Computed values

- gas-phase dissociative electron attachment e⁻ + TiCpBr2 → TiBr2 + Cp⁻: PBE0-D3(BJ)//ωB97X-D3(BJ) (remark: not checked against measurements) thermochemical threshold E_th(0 K) 2.25 eV
- amorphous phase of In-Ga-Zn-O with 1:1:2 cation stoichiometry, O atom (bonded to 1 Ga and 2 Zn; 2.52 Å from the defect) at interstitial H (charge -1; as H on metal; nearest metals Zn at 1.7 Å, Ga at 1.7 Å, Zn at 2.9 Å, Zn at 3.0 Å and In at 3.3 Å): HSE06 on r2SCAN geometries (remark: such values missed their lab check; a learned potential made the glass; usually not the lowest form at this charge; includes a lasting rearrangement of the glass) ¹⁷O NMR quadrupolar coupling parameter C_Q -2.45 MHz
- CH3CH2C(O)CCCHCHCH* + O* → CH3CH2C(O)CCCHCHC* + OH* step on the (321) surface of Mo: RPBE//rev-vdW-DF2 ΔE‡ from the separately adsorbed reactants 1.28 eV
- the gas-phase reaction SnMe3(NEtMe) → SnMe3 + NEtMe: PBE0-D3(BJ) (remark: not checked against measurements) BDE at 298 K 249.0 kJ mol⁻¹, ΔS of reaction at T = 298 K and p = 1 bar 190 J/(mol K)